DFT results

According to HISS, C on Hf's site near the interface of monoclinic HfO2(001) on amorphous SiO2 (0.4 Å into monoclinic HfO2 from interface 2, site bonded to 7 O) (remark: one site in one model; a metastable level in HSE06; includes a wider rearrangement of the stack; involves a charge at which the stack's own anions bond to each other; the same calculation in HSE06 missed its lab check) has a +2/+1 transition energy with respect to the valence-band top of monoclinic HfO2 of 1.59 eV.